Calculated properties

| formula | symmetry | method | enthalpy of formation [eV atom⁻¹] | measured |
|---|---|---|---|---|
| LuGaH | Cmcm | r2SCAN+rVV10 | -0.69 | - |
| calcium sulfate | I222 | r2SCAN | -2.37 | CaSO4 (Cmcm): formation enthalpy -1432.7 kJ/mol (298 K) |
| BiRhS | Pca2$_{1}$ | r2SCAN | -0.47 | - |
| Lu$_{2}$CCl$_{2}$ | P3m1 | r2SCAN+rVV10 | -1.80 | - |
| LiBa$_{4}$Nb$_{3}$O$_{12}$ | R3m | r2SCAN | -3.11 | - |
| sodium hexafluoroarsenate | P1 | r2SCAN | -2.54 | - |
| NaLa$_{3}$I$_{4}$ | P$\bar{3}$m1 | r2SCAN+rVV10 | -1.30 | - |
| lanthanum nickel carbide | Amm2 | r2SCAN | -0.34 | - |
| CsZnScSe$_{3}$ | Cmcm | r2SCAN | -1.55 | - |
| HfZr2N4 | R-3m | r2SCAN+rVV10 | -1.84 | - |
| anti-Ruddlesden–Popper Ca4As2O | I4/mmm | r2SCAN | -1.95 | - |
| TlVO$_{2}$F$_{2}$ | Amm2 | r2SCAN | -2.45 | - |
| HfTaNiP | P2$_{1}$/m | r2SCAN | -0.89 | - |
| Sc$_{4}$CI$_{4}$Cl | C2/m | r2SCAN+rVV10 | -1.32 | - |
| sodium triselenide | Cmc2$_{1}$ | r2SCAN+rVV10 | -0.78 | - |
| CALYO | I4mm | r2SCAN+rVV10 | -3.57 | - |
| ThAuSn | P-6m2 | r2SCAN | -0.70 | - |
| copper(I) phosphide | P6$_{3}$/mmc | r2SCAN+rVV10 | -0.01 | Cu3P (P63cm): formation enthalpy -36.2 kcal/mol (298 K) |
| scandium aluminate | R3m | r2SCAN | -3.54 | - |
| PdAg$_{2}$Au | P4/mmm | PBE | -0.09 | - |
| MgGeF6 | R-3 | r2SCAN | -3.14 | - |
| Zn$_{2}$GeS$_{4}$ | I$\bar{4}$ | r2SCAN | -0.71 | - |
| palladium silicide | P$\bar{6}$2m | LDA | -0.77 | formation enthalpy -240 kJ/mol (298 K) |
| CoTeCl | C2/m | r2SCAN+rVV10 | -0.51 | - |